| Crystal | Space group | System | Method | Remark | Result |
|---|---|---|---|---|---|
| Pt | Fm$\bar{3}$m | F at an interstitial site (F$_{i}$), at 1 bar F$_{2}$, assuming no compound formation | r2SCAN+rVV10 on rescaled r2SCAN geometries | not checked against measurements; run without spin, though r2SCAN would give the crystal moments | log10 of the fluorine solubility (atoms per host atom) at 100 °C -36.0; log10 of the fluorine solubility (atoms per host atom) at 400 °C -21.7; log10 of the fluorine solubility (atoms per host atom) at 800 °C -15.0 |
| TiAl$_{3}$ | I4/mmm | F at an interstitial site (F$_{i}$), in equilibrium with HF and H$_{2}$ at 1 bar each, compound phases excluded | r2SCAN | not checked against measurements | log10 of the fluorine solubility (atoms per host atom) at 100 °C -22.3; log10 of the fluorine solubility (atoms per host atom) at 400 °C -14.2; log10 of the fluorine solubility (atoms per host atom) at 800 °C -10.4 |
| RuAl | Pm$\bar{3}$m | F at an interstitial site (F$_{i}$), in equilibrium with HF and H$_{2}$ at 1 bar each, compound phases excluded | r2SCAN+rVV10 on rescaled r2SCAN geometries | not checked against measurements | log10 of the fluorine solubility (atoms per host atom) at 100 °C -52.9; log10 of the fluorine solubility (atoms per host atom) at 400 °C -31.0; log10 of the fluorine solubility (atoms per host atom) at 800 °C -20.8 |
| Mo$_{3}$Al | Pm$\bar{3}$n | F at an interstitial site (F$_{i}$), at 1 bar F$_{2}$, assuming no compound formation | r2SCAN | not checked against measurements | log10 of the fluorine solubility (atoms per host atom) at 100 °C -19.0; log10 of the fluorine solubility (atoms per host atom) at 400 °C -12.3; log10 of the fluorine solubility (atoms per host atom) at 800 °C -9.2 |
| TiSi | Pnma | interstitial F, under 1 bar each of HF and H2, if no compound forms | r2SCAN | not checked against measurements | log10 of the fluorine solubility (atoms per host atom) at 100 °C -34.9; log10 of the fluorine solubility (atoms per host atom) at 400 °C -21.6; log10 of the fluorine solubility (atoms per host atom) at 800 °C -15.3 |
| NbAl$_{3}$ | I4/mmm | F at an interstitial site (F$_{i}$), at 1 bar F$_{2}$, assuming no compound formation | RPBE on rescaled r2SCAN geometries | not checked against measurements; beyond the dilute limit, so only a formal value | log10 of the fluorine solubility (atoms per host atom) at 100 °C -1.6 |
| ScAl | Pm$\bar{3}$m | F at an interstitial site (F$_{i}$), in equilibrium with HF and H$_{2}$ at 1 bar each, compound phases excluded | r2SCAN | not checked against measurements; beyond the dilute limit, so only a formal value | log10 of the fluorine solubility (atoms per host atom) at 100 °C 1.1; log10 of the fluorine solubility (atoms per host atom) at 400 °C -1.1 |
| Ta | Im$\bar{3}$m | F at an interstitial site (F$_{i}$), at 1 bar F$_{2}$, assuming no compound formation | r2SCAN+rVV10 on rescaled r2SCAN geometries | not checked against measurements; beyond the dilute limit, so only a formal value | log10 of the fluorine solubility (atoms per host atom) at 100 °C 22.3; log10 of the fluorine solubility (atoms per host atom) at 400 °C 10.8; log10 of the fluorine solubility (atoms per host atom) at 800 °C 5.5 |
| NiSi | Pnma | F at an interstitial site (F$_{i}$), in equilibrium with HF and H$_{2}$ at 1 bar each, compound phases excluded | RPBE on rescaled r2SCAN geometries | not checked against measurements | log10 of the fluorine solubility (atoms per host atom) at 100 °C -51.8; log10 of the fluorine solubility (atoms per host atom) at 400 °C -30.7; log10 of the fluorine solubility (atoms per host atom) at 800 °C -20.8 |
| CoSi | P213 | interstitial F, under 1 bar each of HF and H2, if no compound forms | r2SCAN | not checked against measurements | log10 of the fluorine solubility (atoms per host atom) at 100 °C -80.8; log10 of the fluorine solubility (atoms per host atom) at 400 °C -46.9; log10 of the fluorine solubility (atoms per host atom) at 800 °C -31.0 |
| Co | Fm$\bar{3}$m | F at an interstitial site (F$_{i}$), FM, at 1 bar F$_{2}$, compound formation neglected | RPBE | not checked against measurements | log10 of the fluorine solubility (atoms per host atom) at 100 °C -23.4; log10 of the fluorine solubility (atoms per host atom) at 400 °C -14.8; log10 of the fluorine solubility (atoms per host atom) at 800 °C -10.7 |
| TaN | P$\bar{6}$2m | F at an interstitial site (F$_{i}$), at 1 bar F$_{2}$, assuming no compound formation | RPBE on rescaled r2SCAN geometries | not checked against measurements | log10 of the fluorine solubility (atoms per host atom) at 400 °C -2.7; log10 of the fluorine solubility (atoms per host atom) at 800 °C -3.6 |
| Mo | Im$\bar{3}$m | F at an interstitial site (F$_{i}$), at 1 bar F$_{2}$, assuming no compound formation | RPBE on rescaled r2SCAN geometries | not checked against measurements | log10 of the fluorine solubility (atoms per host atom) at 100 °C -31.2; log10 of the fluorine solubility (atoms per host atom) at 400 °C -19.1; log10 of the fluorine solubility (atoms per host atom) at 800 °C -13.4 |
| Pd$_{2}$Si | P$\bar{6}$2m | F at an interstitial site (F$_{i}$), at 1 bar F$_{2}$, assuming no compound formation | RPBE on rescaled r2SCAN geometries | not checked against measurements; beyond the dilute limit, so only a formal value | log10 of the fluorine solubility (atoms per host atom) at 100 °C 7.0; log10 of the fluorine solubility (atoms per host atom) at 400 °C 2.0; log10 of the fluorine solubility (atoms per host atom) at 800 °C -0.3 |
| Ru | P6$_{3}$/mmc | F–vacancy complex, exposed to F$_{2}$ gas at 1 bar, equilibrium vacancy population, compound formation suppressed | RPBE on rescaled r2SCAN geometries | not checked against measurements | log10 of the fluorine solubility (atoms per host atom) at 100 °C -32.0; log10 of the fluorine solubility (atoms per host atom) at 400 °C -19.4; log10 of the fluorine solubility (atoms per host atom) at 800 °C -13.5 |
| Al | Fm$\bar{3}$m | F at an interstitial site (F$_{i}$), at 1 bar F$_{2}$, assuming no compound formation | PBEsol on rescaled r2SCAN geometries | not checked against measurements; beyond the dilute limit, so only a formal value | log10 of the fluorine solubility (atoms per host atom) at 100 °C 24.8; log10 of the fluorine solubility (atoms per host atom) at 400 °C 12.2; log10 of the fluorine solubility (atoms per host atom) at 800 °C 6.4 |
| AuAl$_{2}$ | Fm$\bar{3}$m | F at an interstitial site (F$_{i}$), at 1 bar F$_{2}$, assuming no compound formation | PBEsol on rescaled r2SCAN geometries | not checked against measurements; beyond the dilute limit, so only a formal value | log10 of the fluorine solubility (atoms per host atom) at 100 °C 18.7; log10 of the fluorine solubility (atoms per host atom) at 400 °C 9.0; log10 of the fluorine solubility (atoms per host atom) at 800 °C 4.6 |
| WN | Pm-3m | interstitial F, F takes a site of N and pushes that atom out, under 1 bar of F2, if no compound forms | r2SCAN | not checked against measurements; the lowest interstitial has a host atom off its site, which may take a high barrier to reach; in the undisturbed crystal it would dissolve less, bind to vacancies much more strongly and perhaps move faster; beyond the dilute limit, so only a formal value | log10 of the fluorine solubility (atoms per host atom) at 100 °C 11.9; log10 of the fluorine solubility (atoms per host atom) at 400 °C 4.8; log10 of the fluorine solubility (atoms per host atom) at 800 °C 1.6 |